Calculated properties

r2SCAN meta-GGA run on monoclinic ordered Sn0.125Si0.875 (space group P21/m, monoclinic), Al_Sn, 12.5% Al doping finished: a = 6.855 Å, b lattice parameter = 3.874 Å, unit-cell parameter c = 13.16 Å, doped-site bond distance d_avg, averaged over the 4 nearest neighbours = 2.491 Å, change in average atomic volume = -0.681 %
r2SCAN meta-GGA run on Cs2TaCl6 (space group P-3m1) finished: a = 7.224 Å, unit-cell parameter c = 6.014 Å, D_calc = 4.029 g/cc, mean nearest-neighbour distance = 2.681 Å, average distance d_avg from Cs to the 12 nearest atoms = 3.669 Å
r2SCAN meta-GGA run on monoclinic Pd2AgSn8 (space group C2/m, monoclinic) finished: a = 8.657 Å, b lattice parameter = 11.08 Å, unit-cell parameter c = 5.762 Å, D_calc = 7.854 g/cc, mean nearest-neighbour distance = 2.776 Å, β angle of the conventional unit cell = 103.5 degrees
r2SCAN meta-GGA run on monoclinic LaMnF5 (space group C2/c, monoclinic), Sc_La, 1-in-4 replacement (remark: not the ground state) finished: a = 9.314 Å, b lattice parameter = 6.851 Å, unit-cell parameter c = 7.852 Å, doped-site bond distance d_avg, averaged over the 7 nearest neighbours = 2.116 Å, change in average atomic volume = -5.710 %
DFT (PBEsol) run on Pt3AgCu8, (001)-oriented film, ~13 Å thick ({111} of the parent cubic lattice) finished: a = 5.342 Å, b lattice parameter = 8.953 Å, mean nearest-neighbour distance = 2.547 Å, separation of the outermost nuclei along the surface normal = 10.99 Å
r2SCAN meta-GGA run on tetragonal Y2BiO2 (space group I4/mmm, tetragonal), Ga_Bi, 1-in-5 replacement finished: a = 3.843 Å, unit-cell parameter c = 13.64 Å, doped-site bond distance d_avg, averaged over the 20 nearest neighbours = 3.746 Å, change in average atomic volume = -0.219 %
r2SCAN meta-GGA run on Mo2Ir3Rh3 (space group P-6m2), Pt substituting for Ir, 1 in 9 finished: a = 5.482 Å, unit-cell parameter c = 4.370 Å, doped-site bond distance d_avg, averaged over the 12 nearest neighbours = 2.737 Å, change in average atomic volume = 0.307 %
r2SCAN+D3(BJ) run on rhombohedral indium(II) selenide, Pt_Se (site 2 of 2), 1-in-14 replacement finished: a = 4.004 Å, unit-cell parameter c = 24.66 Å, doped-site bond distance d_avg, averaged over the 3 nearest neighbours = 2.619 Å, change in average atomic volume = -3.763 %